DFT results

| compound | space group | case | theory | remark | work function [eV] |
|---|---|---|---|---|---|
| NbSn2S6 | R-3 | ultrathin sheet, 1 layer | HSE06+D3(BJ) | doubtful: the cells may differ in a second way, such as a distortion that only some of them made, so their differences needn't come from the stated change | 6.1 |
| HfWS4 | P21 | (100) surface, 16.9 Å film | LDA | - | 5.1 |
| Co2Pt2Ni3 | R-3m | (11-20) surface, 3.9 Å film | r2SCAN+rVV10 | - | 4.8 |
| WTi2VC4 | - | slab model of the (11-20) surface, about 8 Å thick, with Hf for the outermost Ti | PBEsol | - | 3.9 |
| Sc2SiSe | R-3m | (11-20) surface, 7.6 Å film | vdW-DF2 | - | 4.0 |
| Ti4TaRu | C2/m | (110) surface, 11.6 Å film | r2SCAN+SOC | - | 3.4 |
| Co4Pt5Zn | P4/mmm | (110) surface, 7.6 Å film | WC | - | 5.0 |
| CoNiCu | P4/nmm | (100) surface, 3.7 Å film | rev-vdW-DF2 | - | 4.7 |
| W2PtPd3 | Pmm2 | (110) surface, 6.8 Å film | r²SCAN | - | 5.1 |
| Ti4TaAl5 | P2/m | (110) surface, 5.2 Å film | optB88-vdW | - | 4.0 |
| Co4PtNi8 | C2/m | (100) surface, 7.8 Å film | PBEsol | - | 4.5 |
| NbRuCu | I4mm | (110) surface, 11.4 Å film | HSE06 | - | 4.6 |
| Zr10Ga6N | P-31m | (11-20) surface, 8.1 Å film | PBEsol | - | 4.3 |
| FeRh2Sn | I4/mmm | (100) surface, 8.2 Å film | SOGGA | - | 4.6 |
| TiRh2 | Cmmm | (010) surface, 11.8 Å film | r2SCAN+SOC | - | 4.9 |
| Pt2Ni5Ga2 | C2/m | (100) surface, 10.5 Å film | r²SCAN | - | 4.5 |
| Nb2Ru | I4/mmm | (001) surface, 4.8 Å film | optB88-vdW | - | 3.9 |
| RhAuIn4 | P4/mmm | (101) surface, 14.8 Å film | PBEsol | - | 4.2 |
| IrB3 | P-6m2 | (11-20) surface, 8.7 Å film | r2SCAN+D3(BJ)+SOC | - | 5.5 |
| HfIn2 | - | slab model of the (001) surface, about 13 Å thick, with Zn for the outermost In | r²SCAN | - | 4.0 |
| SrRhSn | P4/nmm | (100) surface, 11.2 Å film | WC | - | 3.1 |
| VNbO4 | C2/m | (001) surface, 6.2 Å film | AM05 | doubtful | 3.8 |
| V8Ni | I4/mmm | (100) surface, 13.0 Å film | PBEsol | doubtful: the cells may be in different spin or electronic states, so their differences needn't come from the stated change | 3.8 |
| TiNbMo5 | Fmm2 | (100) surface, 7.9 Å film | HISS | - | 3.7 |
| BaSrGe3 | Cmcm | (001) surface, 8.4 Å film | PBEsol | - | 3.2 |
| Mg3Y3RhPd2 | P-62m | (10-10) surface, 19.0 Å film | r²SCAN | - | 3.1 |
| TiV3 | Cmcm | (001) surface, 4.2 Å film | HSEsol | - | 3.8 |
| MoP | - | slab model of the (110) surface, about 8 Å thick | r²SCAN | - | 4.4 |
| Ti3WAl2C2 | P3m1 | (11-20) surface, 6.0 Å film | r²SCAN | - | 3.5 |
| Sc8C2N3 | C2/m | (110) surface, 5.5 Å film | HSE06 | - | 3.1 |
| Ti4Mo3 | - | slab model of the (10-11) surface, about 11 Å thick ({433} on the underlying cubic axes), with Hf for the outermost Ti | LDA | - | 2.8 |
| CaCuAl | - | slab model of the (100) surface, about 14 Å thick (on the ordered crystal's own axes), with Pt for the outermost Cu | r²SCAN | - | 4.1 |